* amorphous In-Ga-Zn oxide (In:Ga:Zn = 1:3:2), O atom (bonded to 1 In, 1 Ga and 1 Zn; 3.19 Å from the defect) at an O vacancy holding one H (charge +1; as H on metal; the missing O was bonded to 2 In, 1 Ga and 1 Zn; nearest metals In at 2.1 Å, In at 2.2 Å, Ga at 2.2 Å, Zn at 2.6 Å and Zn at 3.6 Å): r2SCAN meta-GGA (remark: not checked against measurements; a learned potential made the glass; without the cell's charged background, about 0.2 eV higher per unit of positive charge; with the core hole its sign may differ) initial-state O 1s core-level shift (CLS) from the mean O binding energy in the defect-free film -0.17 eV, initial-state ΔBE(O 1s) vs. the same atom without the defect 0.09 eV
* the reaction Rh(C2H5)(CO)2* + H* → Rh(CO)2* + C2H6* on Al/Rh-terminated RhAl(110): r²SCAN+rVV10//rev-vdW-DF2 (remark: this method puts whole depositions too far uphill) ΔE of reaction with adsorbates at infinite separation -0.50 eV
* C at the Σ11 (113)[1-10] symmetric tilt grain boundary in fcc Rh, interstitial dopant, areal concentration 8.35×10¹⁸ m⁻²: r²SCAN + Landauer transport (remark: this method missed its lab check on pure metals' clean boundaries) change in specific resistance relative to the clean grain boundary 0.235 fΩ m², specific resistance (resistance × area) 0.430 fΩ m², mean electron reflection probability 50.3 %, G/A (Landauer) 1.170 ×10¹⁵ S/m²
* Si(CH3)(N(C(CH3)(NCH(CH3)2))(CH(CH3)2)) adsorbed on Co(0001): optB88-vdW//rev-vdW-DF2 (remark: the same calculation in rev-vdW-DF2 missed its lab check) formation energy with CH4(g), SiH4(g), NH3(g) and H2(g) as reference species 4.52 eV
* gaseous AgCl(CNMe)⁺, doublet, cation of: chloro(methyl isocyanide)silver: ωB97X-D3(BJ) ZPE correction 1.313 eV, lowest harmonic wavenumber ν̃_min 18 cm-1, highest harmonic frequency 3198 cm-1
* a-SiO2 (4.1 OH/nm²), reaction [C4H9O3P]H* + Ru(EtCp)(dmpd) → [C4H9O3P]Ru(EtCp)* + Hdmpd (Ru(EtCp)(dmpd) = (2,4-dimethylpentadienyl)(ethylcyclopentadienyl)ruthenium) at a full inhibitor layer of butylphosphonic acid (bound by BuPO3H2 + OH* → PC4H10O3* + H2O; 3.4 per nm²), less one molecule per cell,, 1.45 nm² surface unit cell: optB88-vdW//r²SCAN+rVV10 (remark: not checked against measurements; from a constrained structure, not a true saddle; one patch of a glass that a learned potential made; the slab has a lower form) TS energy relative to separated reactants -0.46 eV, activation energy Ea referenced to the adsorbed state 0.86 eV
* gas-phase ligand exchange Cu(Me-amd) + Al(CH3)3 → Cu(CH3) + Al(Me-amd)(CH3)2, Me-amd: N,N'-dimethylacetamidinate: PBE0-D3(BJ)//ωB97X-D3(BJ) (remark: not checked against measurements) ΔrH(298 K) -128.3 kJ/mol
* Cl⁻ formation from gaseous RhCl2(OH) by electron-induced ion-pair dissociation, leaving RhCl(OH)⁺: ωB97M-V//ωB97X-D3(BJ) (remark: not checked against measurements; a ground state's spin is unsure) thermochemical threshold Eth(0 K) 8.45 eV
* otherwise Cl-covered Si(001)-2×1, reaction Br* + H* → HBr(g) (recombinative desorption) at the two atoms of one dimer (Ge-Br and Ge-H), 2.36 nm² cell: transition-state theory on rev-vdW-DF2//r²SCAN+rVV10 (remark: r2SCAN+rVV10 missed its lab check on barriers; the products lie above the transition state) decadic logarithm of the unimolecular rate constant in s⁻¹ for barrier crossing at 400 °C 2.4, decadic logarithm of the unimolecular rate constant in s⁻¹ for barrier crossing at 600 °C 4.9, decadic logarithm of the unimolecular rate constant in s⁻¹ for barrier crossing at 800 °C 6.5, decadic logarithm of the unimolecular rate constant in s⁻¹ for barrier crossing at 1000 °C 7.6
* gas-phase electron-impact dissociative ionization HfHF2 + e⁻ → F⁺ + HfHF + 2e⁻: PBE0-D3(BJ)//ωB97X-D3(BJ) (remark: not checked against measurements) thermochemical threshold Eth(0 K) 24.40 eV
* breaking of the Si-N bond of the SiN_x model cluster Si(NH2)3-NHSi(OH)3 by the HF/H3O⁺ pair in water, 1 M pre-complexed etchant, +3 explicit H2O, associative route: ωB97M-V/SMD//B3LYP-D4 (remark: this method missed its lab check) relative Gibbs energy of intermediate 4 (adduct, 25 °C, separated reactants taken as zero) -162.5 kJ/mol, Gibbs free energy of the fifth transition state (2 H transfers) relative to the separated reactants at 25 °C -89.0 kJ/mol, G(fifth intermediate, adduct) − G(separated reactants) at 25 °C -126.2 kJ/mol, Gibbs energy of the sixth transition state relative to the separated reactants (2 H transfers, 25 °C) -113.8 kJ/mol, G_rel of intermediate 6 (adduct, 25 °C, zero at isolated reactants) -149.3 kJ/mol, Gibbs free energy of intermediate 7 (adduct) relative to the separated reactants at 25 °C -132.2 kJ/mol
* m-hafnia, iridium at an interstitial site (Ir_i), ground-state configuration in each charge state: HSE06 hybrid DFT (remark: not checked against measurements) (2+/+) level relative to the valence band maximum 2.30 eV, linear pressure coefficient of ε(+2/+1) − E_VBM 6 meV/GPa, linear pressure coefficient of E_CBM − ε(+2/+1) -6 meV/GPa
* gas-phase reaction In(NEtMe)3 → In(NEtMe)2 + NEtMe: a collision-limit estimate on PBE0-D3(BJ) (remark: not checked against measurements) upper-limit estimate of log10(k∞ / s⁻¹) at T = 200 °C -2.5, upper-limit estimate of log10(k∞ / s⁻¹) at T = 300 °C 1.5, upper-limit estimate of log10(k∞ / s⁻¹) at T = 400 °C 4.3
* tetragonal (P42/nmc) HfO2 with La on 12.5% of the cation sites and W on 6.25% of the cation sites, stress-free, one quasi-random Hf26La4W2O64 cell: HSE06 hybrid DFT (remark: not checked against measurements; the tetragonal cell is distorted, and is tetragonal only on average) mean optical dielectric constant 4.42
* gas-phase reaction PCl2(OH) → PCl2 + OH: a collision-limit estimate on ωB97M(2)//PBE0-D3(BJ) (remark: not checked against measurements) upper-limit estimate of log10(k∞ / s⁻¹) at T = 200 °C -27.2, upper-limit estimate of log10(k∞ / s⁻¹) at T = 300 °C -19.3, upper-limit estimate of log10(k∞ / s⁻¹) at T = 400 °C -13.8
* bare (111) face of Pt, one impact of a neutral 4 eV Xe atom, 45° off normal, 0 K slab, initial line of flight 1.09 and 1.00 Å from two Pt atoms of the top layer, depth z positive into the slab from the outermost host atom: r²SCAN molecular dynamics (remark: one trajectory, not a mean) shortest projectile–atom distance in the 1.3 fs snapshot 4.45 Å, shortest projectile–atom distance in the 27.2 fs snapshot 4.01 Å, shortest projectile–atom distance in the 53.7 fs snapshot 3.61 Å, shortest projectile–atom distance in the 80.2 fs snapshot 3.29 Å, shortest projectile–atom distance in the 107.4 fs snapshot 2.85 Å, shortest projectile–atom distance in the 136.6 fs snapshot 2.35 Å
* InN [P63mc], threading edge (a-type) dislocation, Burgers vector 1/3⟨11-20⟩, line along [0001], glide plane (1-100), lowest core structure found, dipole array with cores 19 Å apart: r2SCAN meta-GGA (remark: not checked against measurements) elastic energy prefactor Kb²/(4π) of the dislocation line 0.529 eV/Å, excess volume per unit length, ΔV/L 0.7 Å³/Å
* gaseous GaH(NEtMe), name: (ethylmethylamido)hydridogallium: ωB97X-D3(BJ) r(Ga-H) (center to ligand) 1.599 Å, distance between the gallium and nitrogen atoms 1.837 Å, bond angle ∠(H–Ga–N) 114 deg
* aqueous equilibrium [Hf(H2O)8]⁴⁺ + Cl⁻ ⇌ [HfCl(H2O)7]³⁺ + H2O: r²SCAN-D4/SMD//B3LYP-D4 with 12 explicit outer waters (remark: the same calculation in ωB97M-V/SMD missed its lab check; the method's mean absolute error on like measurements is 1.9 log units) log K for binding at 25 °C -6.1
* amorphous In-Ga-Zn oxide (In:Ga:Zn = 4:1:1), In atom (bonded to 6 O; 3.82 Å from the defect) at an O vacancy holding two H (charge 0; as two H on metals; the missing O was bonded to 2 In, 1 Ga and 1 Zn; nearest metals Ga at 2.0 Å, In at 2.4 Å, Zn at 2.4 Å, In at 2.5 Å and In at 3.2 Å): HSE06 on r²SCAN geometries (remark: such values missed their lab check, which had only other elements; a learned potential made the glass) C_Q(¹¹⁵In) 155 MHz
* gaseous ZrCl3(NC4H8)⁺, doublet, cation of: trichloro(pyrrolidino)zirconium: ωB97X-D3(BJ) r(Zr-Cl) (center to ligand) 2.286 Å, distance between the zirconium and nitrogen atoms 2.189 Å, smallest ∠(Cl–Zr–Cl) 115 deg, widest Cl–Zr–Cl angle 116 deg, minimum Cl-Zr-N angle 102 deg, largest Cl–Zr–N bond angle 104 deg
* Si dangling bond bonded to two O atoms and one Si atom near the interface between SiO2 and Si(110), 1.4 Å into a-SiO2 from interface 1, EF = E_VBM(Si), H2 molecule reference: HISS (remark: one site in one model; not checked against measurements) E^f (q = +1), H-passivated site as reference 0.86 eV, E^f (q = 0), H-passivated site as reference 1.63 eV, E^f (q = -1), H-passivated site as reference 3.55 eV
* 4H-silicon carbide [P6_3mc], vacancy on the carbon sublattice adjacent to silicon on the carbon site (V_C–Si_C), 4H polytype, charge +1, spin 1/2, on the quasi-cubic site of C and the quasi-cubic site of C, about C1 symmetry, nucleus: Si with 3 C at 1.85 to 1.89 Å, 3.2 Å from the atom with the most spin: HSE06 hybrid DFT spin density integrated over the atom's Voronoi cell 0.171 electrons, net s-electron spin within the atom's projector augmented-wave sphere 0.010 electrons, integrated p spin density inside the atomic PAW sphere 0.053 electrons, Nd↑ − Nd↓ in the atom's PAW sphere 0.006 electrons
* gaseous ZrCl3(NHtBu), name: (tert-butylamido)trichlorozirconium: ωB97X-D3(BJ) shortest Zr–Cl bond length (central atom to ligand) 2.332 Å, longest Zr(center)–Cl(ligand) distance 2.350 Å, distance between the zirconium and nitrogen atoms 1.980 Å, smallest ∠(Cl–Zr–Cl) 110 deg, widest Cl–Zr–Cl angle 111 deg, minimum Cl-Zr-N angle 104 deg
* the aqueous equilibrium [Ru(C3H2O4)(H2O)4]⁺ + C3H2O4²⁻ ⇌ [Ru(C3H2O4)2(H2O)2]⁻ + 2 H2O, ligand, in any protonation state: malonate: PBE0-D3(BJ)/SMD//B3LYP-D4 with 12 explicit outer waters (remark: the same calculation in ωB97M-V/SMD missed its lab check; the method's mean absolute error on like measurements is 2.2 log units) log K for binding at 25 °C 7.6
* niobium metal (Nb) [Im-3m], carbon at an interstitial site (C_i), lowest-energy site, C coordinated by 6 Nb, relative to C in diamond: r²SCAN+rVV10 on rescaled r²SCAN geometries (remark: the same calculation in r2SCAN missed its lab check on heats of solution) E_sol (no ZPE) -1.06 eV
* oxidation reaction between H2O2(aq) and the silicon-carbon bond of Si(OSiH3)3-CH3 (cluster representation of a low-permittivity organosilicate), reactants plus 3 explicit H2O, etchant conc. 1 M, multistep oxidative route: r²SCAN-D4/SMD//B3LYP-D4 (remark: this method missed its lab check) Gibbs free energy barrier at 25 °C (largest rise from the reactants or any preceding minimum) 122.7 kJ/mol, log10(k_Eyring/s⁻¹) per bond at 25 °C with 1 mol/L etchant -8.7
* CH3NC(CH3)NCH on Ir(111): optB88-vdW//rev-vdW-DF2 (remark: the same calculation in rev-vdW-DF2 missed its lab check) ΔE_form with CH4, NH3 and H2 gases as the energy reference 3.46 eV
* dissociation of adsorbed CF2C(O)CHC(CF2)O into adsorbed CF2C(O)CHC(CF)O and F on Cu(111): RPBE//rev-vdW-DF2 forward activation barrier from the adsorbed reactant 1.06 eV
* Y_ad on free-standing ML 2H-MoTe2: r²SCAN+rVV10 with spin–orbit coupling (remark: such values missed their lab check) (0/-) level relative to the valence band maximum 1.25 eV, (0/-) level's depth below the conduction band minimum -0.21 eV, position of the 0/-1 defect transition level relative to E_vac -3.70 eV
* hexagonal wurtzite ZnO with 4.17% oxygen deficiency in the form of uncompensated vacancies, mechanically free, Zn48O46 cell, lowest of the unconstrained pathways found for reversing the polarization of 48 formula units: HSE06 on r²SCAN+rVV10 geometries (remark: not checked against measurements) polarization reversal barrier 52.5 meV per formula unit
* F⁻-induced Si–C bond rupture in Si(CH2SiH3)2(OH)-CH2SiH3 (a molecular model of SiC or SiCO) in aqueous media, with 3 extra explicit water molecules and 1 M etchant, via an associative route: LC-ωPBE-D3(BJ)/SMD//B3LYP-D4 (remark: this method missed its lab check; in ωB97M-V/SMD it lies below a neighboring minimum, so is no barrier from that side) ΔG_TS1 relative to the sum of the isolated reactants (Si–F bond making, T = 25 °C) 69.6 kJ/mol